Zr2AuAg (110) surface [P4mm], 9.8 Å thick
functional: BEEF-vdW
density of states within about 0.2 eV of the Fermi energy: 0.805 states/eV per atom

Ru3Pt2Ni (11-20) surface [P3m1], 4.1 Å thick
functional: r²SCAN
density of states within about 0.2 eV of the Fermi energy: 1.167 states/eV per atom
spin polarization around the Fermi energy: -6.88 %
maximum spin magnetic moment on a single atom: 1.073 μ_B

BaRh2GeP, (100) film, about 8 Å thick
functional: GGA-PBEsol
density of states within about 0.2 eV of the Fermi energy: 0.520 states/eV per atom

LaNi2Al5 [Immm]
functional: r²SCAN
density of states within about 0.2 eV of the Fermi energy: 0.313 states/eV per atom

Ru4Ir4Ni (100) surface [I4/mmm], 8.0 Å thick
functional: r2SCAN+rVV10
density of states within about 0.2 eV of the Fermi energy: 1.241 states/eV per atom

CaAg2In, film, in (10-10) orientation,, slab thickness of about 8 Å, indexed in the ordered cell, Ag atoms nearest the surface replaced with Cu
functional: HISS
density of states within about 0.2 eV of the Fermi energy: 0.332 states/eV per atom

MnFeHfSi2 [I-4m2], (100) surface, 7.4 Å film
functional: LDA
density of states within about 0.2 eV of the Fermi energy: 0.962 states/eV per atom
spin polarization around the Fermi energy: -3.91 %
maximum spin magnetic moment on a single atom: 2.474 μ_B

NiCu4 [I4/m]
functional: HSE
density of states within about 0.2 eV of the Fermi energy: 0.282 states/eV per atom

ZrTaC2 (100) surface [P4/nmm], 9.6 Å thick
functional: HISS
remark: doubtful
density of states within about 0.2 eV of the Fermi energy: 0.315 states/eV per atom

MgSc2Hf [R-3m], (10-10) surface, 9.2 Å film
functional: optPBE-vdW
density of states within about 0.2 eV of the Fermi energy: 1.427 states/eV per atom

Pd2Cu7 [P-31m]
functional: r²SCAN
density of states within about 0.2 eV of the Fermi energy: 0.344 states/eV per atom

Fe3Pt2, film, in (001) orientation,, ~9 Å slab cut parallel to the {100} planes of the cubic parent structure
functional: r²SCAN
density of states within about 0.2 eV of the Fermi energy: 0.793 states/eV per atom
spin polarization around the Fermi energy: -58.93 %
maximum spin magnetic moment on a single atom: 3.205 μ_B

Ca2MgRh3, (10-10) film, about 10 Å thick (on the ordered crystal's own axes)
functional: vdW-DF3-opt1
density of states within about 0.2 eV of the Fermi energy: 0.808 states/eV per atom

NiSn, film, in (11-20) orientation,, approx. thickness 14 Å, Sb instead of the outermost Sn
functional: LDA
remark: doubtful
density of states within about 0.2 eV of the Fermi energy: 0.632 states/eV per atom

Pd2AuSi4 [R-3m], (11-20) surface, 9.7 Å film
functional: rev-vdW-DF2
density of states within about 0.2 eV of the Fermi energy: 0.354 states/eV per atom

ZrPtIn [F-43m]
functional: r²SCAN
density of states within about 0.2 eV of the Fermi energy: 1.918 states/eV per atom
mean Fermi velocity ⟨vF⟩: 1.616 10⁵ m/s